Task: estimate the harmonic transition-state theory on optB88-vdW//rev-vdW-DF2 result for SiCl2OCH(CH2N(CH3)2)(CH3)(a) fragmentation to SiClOCH(CH2N(CH3)2)(CH3)(a) + Cl(a) on (111)-oriented NiSi2 with a terminating layer of Si (remark: the same calculation in rev-vdW-DF2 missed its lab check on barriers).
Answer: log10 of the forward rate constant in s⁻¹ (200 °C) 3.9, log10 of the forward rate constant in s⁻¹ (300 °C) 5.6, log10 of the forward rate constant in s⁻¹ (400 °C) 6.7 and log10 of the backward rate constant in s⁻¹ (300 °C, per site at unit coverages) 8.1

Task: estimate the scalar-relativistic MP2 result for an isolated pair of neutral Na and Tl atoms (lowest electronic state found, relative to the separate atoms) (remark: not checked against measurements; lacks spin-orbit coupling, which matters here).
Answer: interaction energy (0.9 Å apart) 183.0 eV, interaction energy (1 Å apart) 119.3 eV, interaction energy (1.1 Å apart) 77.18 eV, interaction energy (1.2 Å apart) 50.35 eV, interaction energy (1.3 Å apart) 33.33 eV and interaction energy (1.4 Å apart) 22.44 eV

Task: estimate the HSE06 on r2SCAN+rVV10 geometries result for monoclinic (P21/c) ZrO2 with La on 3.12% of the cation sites, Al on 3.12% of the cation sites and compensating vacancies on 1.56% of the O sites (stress-free, one quasi-random Zr30LaAlO63 cell) (remark: not checked against measurements).
Answer: calculated band gap (counting any defect levels) 4.84 eV

Q: What does transition-state theory on RPBE//r2SCAN+rVV10 give for the reaction (O)2Al(OiPr)* + H2O → (O)2Al(OH)* + iPrOH (co-reactant's ligand exchange; following O-H* + AlMe2(OiPr) → O-AlMe(OiPr)* + CH4 and then O-H* + O-AlMe(OiPr)* → (O)2Al(OiPr)* + CH4; the grafted Al is bonded to one Al, two O and one OH of the surface) on hydroxylated α-Al2O3(0001), with 15.3 bridging OH per nm² (1.37 nm² cell) (remark: r2SCAN+rVV10 missed its lab check on barriers; the products lie above the transition state)?
A: The log10 of the rate of crossing the barrier in s⁻¹ (from the gas at 1 Torr, per free site, 100 °C) is -1.7, the log10 of the rate of crossing the barrier in s⁻¹ (from the gas at 1 Torr, per free site, 200 °C) is -0.9, the log10 of the rate of crossing the barrier in s⁻¹ (from the gas at 1 Torr, per free site, 300 °C) is -0.4, the log10 of the rate of crossing the barrier in s⁻¹ (from the gas at 1 Torr, per free site, 400 °C) is 0.0 and the log10 of the rate constant of crossing the barrier in s⁻¹ (from the adsorbed state, 100 °C) is 7.4.

Q: What does DFT-LDA give for rock salt Al0.75Sc0.25N with In on 12.5% of the cation sites (stress-free, one quasi-random Al30Sc12In6N48 cell) (remark: not checked against measurements)?
A: The lattice constant a is 4.222 Å.

Task: estimate the DFT (PBEsol) result for a perovskite SrTiO3 supercell of 8 formula units with 1 Ti replaced by In and 1 H added interstitially (most favorable arrangement found, cell and ions relaxed, space group P1, pseudo-cubic axes with a ≤ b ≤ c, monodomain fixed-strain response at 0 K) (remark: the same calculation in r2SCAN+rVV10 missed its lab check; the cell is polar, so this may be a frozen ferroelectric's response; omits the quantum motion that keeps real SrTiO3 non-polar).
Answer: permittivity between fields of ±1 MV/cm (along b) 109, polarization induced by 1 MV/cm (along b, in the stiffer sense) 8.78 μC/cm², energy density stored at 1 MV/cm (along b, in the stiffer sense) 3.60 J/cm³, polarization induced by 1 MV/cm (along b, in the softer sense) 10.35 μC/cm² and energy density stored at 1 MV/cm (along b, in the softer sense) 4.17 J/cm³

Task: estimate the DFT (PBEsol) result for Sr-substituted rutile TiO2 (8-f.u. supercell, 1 Sr_Ti, 1 oxygen vacancy) (lowest-energy config. found, stress = 0, SG Cm, ideal rutile axes, a ≤ b) (remark: the same calculation in PBEsol on the r2SCAN+rVV10 structure missed its lab check).
Answer: optical permittivity along a 5.20, optical permittivity along b 5.20 and optical permittivity along c 5.76

Q: What does ωB97M-V//ωB97X-D3(BJ) give for gaseous Mo(EtCp)(CO)(NO) (name: carbonyl(ethylcyclopentadienyl)(nitrosyl)molybdenum)?
A: The electronic energy of the triplet relative to the singlet is 0.23 eV.

Task: estimate the transition-state theory on optB88-vdW//r2SCAN+rVV10 result for MoOF4 adsorbed on a full inhibitor layer of (dimethylamino)trimethylsilane (bound by SiMe3(NMe2) + H* → SiC3H9* + C2H7N; 2.8 per nm²) on amorphous SiO2 film surface with an areal OH density of 4.1/nm² (supercell area 1.45 nm², p_gas = 10 Pa) (remark: not checked against measurements; one patch of a glass that a learned potential made; the slab has a lower form; with estimated vibrations).
Answer: log10 of the equilibrium fractional coverage by the intact molecule, ignoring reactions (400 °C) -8.5

Task: estimate the r2SCAN with half a core hole result for an O atom (neighbours Ga at 1.82 Å (which has 4 O), Zn at 1.89 Å (4 O), Zn at 1.94 Å (4 O)) in amorphous In-Ga-Zn-O (In:Ga:Zn = 1:1:4) (defect-free, melt-quenched sample 4, broadened by 1 eV, energy scale aligned to the experimental peak of ZnO) (remark: such values missed their lab check; a learned potential made the glass).
Answer: onset of the O K-edge absorption (where the cross-section reaches 0.25 Mb) 531.92 eV, centroid of the O K-edge absorption (over 528 to 548 eV) 539.11 eV, peak energy of the O K-edge absorption (1st of 2 peaks) 536.9 eV and peak energy of the O K-edge absorption (2nd of 2 peaks) 538.8 eV

Q: What does ωB97M-V//ωB97X-D3(BJ) give for gaseous AsH2⁻ (anion of: arsenic dihydride)?
A: The ground-state spin multiplicity is 1.

Task: estimate the r2SCAN+rVV10 result for wurtzite AlN alloyed with Zn and Si at 25% and 25% of the cation sites, respectively (cell and ions relaxed to zero stress, single Al24Zn12Si12N48 SQS cell) (remark: this method missed its lab check).
Answer: electromechanical coupling kt² 3.3 %

Q: What does r2SCAN+rVV10 give for a bilayer of H-MoSTe (S-Mo-Te from the bottom) on MoSe2 in AbA CbC stacking (sites lettered from the bottom, anions in capitals, strained to a common lattice) (remark: not checked against measurements)?
A: The valence band maximum relative to the vacuum above (at Γ) is -3.889 eV, the share of the valence band maximum on layer 1 from the bottom is 57 %, the share of the valence band maximum on layer 2 from the bottom is 43 %, the conduction band minimum relative to the vacuum above (at 0.56 of the way from Γ to K) is -3.339 eV, the share of the conduction band minimum on layer 1 from the bottom is 3 % and the share of the conduction band minimum on layer 2 from the bottom is 97 %.

Q: What does RPBE//rev-vdW-DF2 give for Ta(N(CH3)2)2(NH3) adsorbed on N-terminated ε-TaN(10-11) (remark: the same calculation in rev-vdW-DF2 missed its lab check)?
A: The formation energy (against Ta(s), CH4(g), NH3(g) and H2(g)) is 3.06 eV.

Q: What does r2SCAN+rVV10//rev-vdW-DF2 give for B-Nb2O5 (C2/c) (remark: not checked against measurements; has imaginary modes)?
A: The energy of formation is -2.93 eV per atom.
In the lab, Nb2O5 (phase not stated) shows a formation enthalpy of -1901 kJ/mol (298 K).

Task: estimate the r2SCAN+rVV10 result for wurtzite AlN alloyed with Mg and Ti at 8.33% and 8.33% of the cation sites, respectively ((0001) film, -1% epitaxial strain, one Al40Mg4Ti4N48 SQS supercell).
Answer: mean Born effective charge of N (perpendicular to c) -2.58 e and mean Born effective charge of N (along c) -2.77 e

Task: estimate the PBE0-D3(BJ)//ωB97X-D3(BJ) result for the gas-phase reaction Si(CH3)3(OCH3) + Si(O)(OSiH3)3 → Si(CH2)(CH3)2(OCH3) + Si(OH)(OSiH3)3 (second reactant: a molecular model of a non-bridging oxygen, which is an Si-O radical; surface modeled: silica) (remark: not checked against measurements).
Answer: reaction enthalpy at 298 K -83.0 kJ/mol

Q: What does RPBE//rev-vdW-DF2 give for the reaction Si2H6* → SiH3SiH2* + H* on Si-terminated tetragonal MoSi2(112) precovered with 4.0 N(CH3)2 per nm² (surface cell area 1.24 nm²) (remark: the barrier may be too high, as the path starts above the reactants' lowest state; the saddle is mainly another motion than the bond's breaking; it binds differently on the clean surface)?
A: The energy of the transition state less that on the clean surface, both relative to the gas is 1.56 eV.

Task: estimate the HSE06-D3//r2SCAN+rVV10 result for HfCl4 adsorbate on the (010) face of fluorinated β-Ga2O3, 2.9 terminal F/nm² and 8.7 bridging F/nm² (coverage 0.73 per nm², reacted: split into HfCl3 (on F and Ga) and Cl (on Ga), 1 Hf-Cl bond opened) (remark: not checked against measurements; the surface is metastable, as it has a lower form; other products may be lower).
Answer: reactive adsorption energy from the gas (negative if exothermic) -2.40 eV

Task: estimate the harmonic transition-state theory on RPBE//rev-vdW-DF2 result for CH3CC* → CH2CC* + H* on the Al-terminated θ-CuAl2(001) surface (remark: the surface itself rearranges).
Answer: log10 of the forward rate constant in s⁻¹ (200 °C) 3.1, log10 of the forward rate constant in s⁻¹ (300 °C) 4.9, log10 of the forward rate constant in s⁻¹ (400 °C) 6.2 and log10 of the backward rate constant in s⁻¹ (300 °C, per site at unit coverages) 5.6

Q: What does HSE06 hybrid DFT give for O on C's site next to interstitial F in 4H-SiC (P63mc) (4H polytype, charge 0, spin 1/2, on the quasi-cubic site of C, about Cs symmetry, nucleus: F with 2 Si at 1.67 to 1.98 Å, part of the defect, 1.98 Å from the atom with the most spin) (remark: in a test radical the isotropic part was over 25% off the all-electron value)?
A: The isotropic ¹⁹F hyperfine coupling a is 493 MHz and the axial ¹⁹F hyperfine coupling b (A∥ = a + 2b) is 8.36 MHz.

Q: What does r2SCAN+rVV10 give for the reaction Si-O + HCl → Si-Cl + H-O of one molecule with one Si-O bond in FSG dielectric (SiOF) with [F] = 7 at.% (Si36F8O68) (in the product state after cleavage of one typical Si–O bond (length 1.62 Å, Si–O–Si angle 142°, Si center bound to 4 O, departing O to 2 Si)) (remark: the glass is a bond-switching model)?
A: The distance from the attacked Si to the leaving O is 3.25 Å, the distance from the attacked Si to the molecule's Cl is 2.03 Å, the distance from the molecule's Cl to the transferred H is 2.53 Å and the distance from the leaving O to the transferred H is 0.96 Å.

Q: What does r2SCAN meta-GGA give for the N–N complex (N_O–N_O) in indium gallium zinc oxide (P2/m) (Ga and Zn ordered in rows, charge +3, C1 symmetry, local vibrational mode: the only one found about its light atoms, mainly a stretch of N-N) (remark: its lab check passed, but had no case like this; further local modes may be missing)?
A: The isotope shift of the harmonic wavenumber (¹⁵N in place of ¹⁴N at both of the defect's N) is -63.7 cm-1.

Task: estimate the ωB97M-V/SMD//B3LYP-D4 result for Si-H oxidation of Si(OH)3-H by CH3COOOH(aq) (3 extra explicit H2O, [etchant] = 1 M, multistep oxidation pathway) (remark: this method missed its lab check; probably too high, as this functional overestimates saddles with a long O-O bond).
Answer: gas-phase electronic part of the Gibbs energy barrier at 25 °C 41.1 kJ/mol, continuum solvation part of the Gibbs energy barrier at 25 °C 5.2 kJ/mol, zero-point part of the Gibbs energy barrier at 25 °C 3.7 kJ/mol, thermal enthalpy part of the Gibbs energy barrier at 25 °C -1.9 kJ/mol and entropic (-TΔS) part of the Gibbs energy barrier at 25 °C 55.0 kJ/mol